Within transition-state theory on r²SCAN+rVV10, the reaction O-[C4H12NSi]* + HfI4 → O-HfI3* + [C4H12NSi]I at a full inhibitor layer of bis(dimethylamino)dimethylsilane (bound by SiMe2(NMe2)2 + H* → SiC4H12N* + C2H7N; 2.1 per nm²) on OH-terminated amorphous SiO$_{2}$ (4.1 OH nm⁻²) (1.45 nm² supercell, gas pressure 10 Pa) (remark: not checked against measurements; one patch of a glass that a learned potential made; the slab has a lower form; with estimated vibrations) is found to have a log10 of the prefactor of the reaction from the adsorbed state in s⁻¹ (250 °C) of 13.1 and a log10 of the rate constant of the reaction from the adsorbed state in s⁻¹ (250 °C) of -3.7.

Within transition-state theory on r²SCAN+rVV10, the reaction Hf(MeCp)2Me(OMe) → Hf(MeCp)2(OMe)* + Me* (Hf(MeCp)2Me(OMe) = methoxo(methyl)bis(methylcyclopentadienyl)hafnium) at a full inhibitor layer of acetic acid (bound by AcOH → C2H3O2* + ½ H2; 7.6 per nm²), less one molecule per cell, on clean Ru(0001) surface (1.57 nm² supercell, gas pressure 10 Pa) (remark: not checked against measurements; a surface atom is drawn up, over an unknown barrier; from a constrained structure, not a true saddle; the inhibitors move aside, over an unknown barrier; with estimated vibrations) is found to have a log10 of the prefactor of the reaction from the adsorbed state in s⁻¹ (250 °C) of 10.4 and a log10 of the rate constant of the reaction from the adsorbed state in s⁻¹ (250 °C) of -31.3.